DFT results

An O monovacancy paired with a substitutional Ti impurity at the Mg site in magnesia (charge 0, spin 1, about C4v symmetry, nucleus: Mg with 5 O at 2.09 to 2.11 Å, 4.08 Å from the atom with the most spin) was studied in PBEsol on HSE06 geometries, where its CQ(²⁵Mg) equals 2.21 MHz and its N↑ − N↓ in the atom's Voronoi cell equals -0.025 electrons.